Task: estimate the rev-vdW-DF2 result for the reaction MoO2(NH)* → MoO(OH)N* on Mo/N-terminated β-Mo2N(001) (remark: this method missed its lab check).
Answer: reaction barrier measured from the adsorbed reactant 1.75 eV

Task: estimate the rev-vdW-DF2 result for the dissociation of adsorbed SiH$_{3}$CH$_{3}$ into adsorbed CH$_{3}$ and SiH$_{3}$ on the Si-terminated CoSi$_{2}$(111) surface (remark: this method missed its lab check).
Answer: reaction barrier measured from the adsorbed reactant 1.71 eV and apparent activation energy relative to the gas-phase reactant 1.43 eV

Task: estimate the r2SCAN+rVV10//rev-vdW-DF2 result for the surface reaction CH$_{3}$CH(CH$_{3}$)CHC(CH$_{3}$)CH$_{3}$_ads → CH$_{3}$C(CH$_{3}$)CHC(CH$_{3}$)CH$_{3}$_ads + H_ads on single-crystal Ru(10$\bar{1}$5) (remark: the same calculation in rev-vdW-DF2 missed its lab check).
Answer: reaction barrier measured from the adsorbed reactant 0.23 eV and apparent activation energy relative to the gas-phase reactant -2.15 eV

Q: What does optB88-vdW//rev-vdW-DF2 give for the reaction SiH2N(C(CH3)(NCH3))(CH3)* → SiHN(C(CH3)(NCH3))(CH3)* + H* on Ni-terminated δ-Ni2Si(100) (axes b < a < c) (remark: the same calculation in rev-vdW-DF2 missed its lab check)?
A: The reaction barrier measured from the adsorbed reactant is 0.38 eV.

Q: What does rev-vdW-DF2 give for the reaction Hf(N(CH3)2)4* → Hf(N(CH3)2)3* + N(CH3)2* on Hf/N-terminated HfN(100) (remark: this method missed its lab check; the program warned about an electronic state)?
A: The reaction barrier measured from the adsorbed reactant is 0.64 eV and the apparent activation energy relative to the gas-phase reactant is -2.53 eV.

Q: What does optB88-vdW//rev-vdW-DF2 give for the reaction Rh(acac)3* → Rh(CH3C(O)CHC(CH2)O)(acac)2* + H* on Rh(111) precovered with 0.6 acac per nm² (1.57 nm² cell, acac: acetylacetonate) (remark: the same calculation in rev-vdW-DF2 missed its lab check on clean surfaces' barriers)?
A: The reaction barrier measured from the adsorbed reactant is 0.48 eV and the ΔE$_{TS}$ relative to the clean surface (gas-phase reference for both) is -0.16 eV.

Task: estimate the optB88-vdW//rev-vdW-DF2 result for the reaction Al(N(CH3)2)F2* → AlF2* + N(CH3)2* on Al-terminated γ-TiAl(110) (remark: the same calculation in rev-vdW-DF2 missed its lab check).
Answer: reaction barrier measured from the adsorbed reactant 0.99 eV and apparent activation energy relative to the gas-phase reactant -1.57 eV

Task: estimate the optB88-vdW//rev-vdW-DF2 result for bond scission in adsorbed C$_{2}$H$_{2}$ to give 2 CH* on Co(0001) (remark: the same calculation in rev-vdW-DF2 missed its lab check).
Answer: reaction barrier measured from the adsorbed reactant 1.21 eV and apparent activation energy relative to the gas-phase reactant -1.55 eV